{"compound": "CH2OH adsorbed on Mo(110) precovered with 2.7 CH2CHCH2 per nm²", "system": "1.12 nm² cell", "method": "rev-vdW-DF2", "shortest C-Mo distance (adsorbate C, surface Mo) [Å]": 2.25, "shortest H-Mo distance (adsorbate H, surface Mo) [Å]": 2.14, "shortest O-Mo distance (adsorbate O, surface Mo) [Å]": 2.33, "maximum C-H bond length within the adsorbate [Å]": 1.13, "intra-adsorbate C–O bond length [Å]": 1.50, "intra-adsorbate O–H bond length [Å]": 0.98}